rhombohedral ZnInGaO4 (R3m), gold-for-indium substitution, ordered model, neutral | r2SCAN + T-matrix (remark: not checked against measurements; the real, disordered material conducts heat much less well) | lowest resonant phonon-scattering frequency (sharp or broad, from the scattering phase shifts): 3.1 THz
alpha-Ga2O3, lanthanum-for-gallium substitution, neutral, La relaxed off the site | HSE06 (partly with r2SCAN force constants) + T-matrix (remark: not checked against measurements; the change in the bonds probably reaches beyond the atoms calculated) | lowest resonant phonon-scattering frequency (sharp or broad, from the scattering phase shifts): 2.7 THz
3C-SiC (F-43m), calcium-for-carbon substitution, charge +2, Ca relaxed off the site | r2SCAN + T-matrix (remark: not checked against measurements; the defect's scattering is probably a little low; a charged defect's resonance can depend on the cell's size) | lowest resonant phonon-scattering frequency (sharp or broad, from the scattering phase shifts): 3.8 THz
cubic C (Fd-3m), substitutional barium impurity, neutral | PBEsol (partly with r2SCAN force constants) + T-matrix (remark: not checked against measurements; from a small supercell, whose images affect the defect strongly) | lowest resonant phonon-scattering frequency (sharp or broad, from the scattering phase shifts): 5.2 THz